Within HISS, an H interstitial near where Al$_{2}$O$_{3}$ meets the (110) face of In$_{0.5}$Ga$_{0.5}$As (8.0 Å into the In0.5Ga0.5As from interface 2, the lower (110) face of In0.5Ga0.5As against Al2O3, bonded to 1 As at charge +1, bonded to 1 Ga at charge -1) (remark: one site in one model; a metastable level in HSE06; its depth differs with its charge; the same calculation in HSE06 missed its lab check) is found to have an E(0/-1) − E$_{V}$, with E$_{V}$ of In$_{0.5}$Ga$_{0.5}$As of 0.36 eV.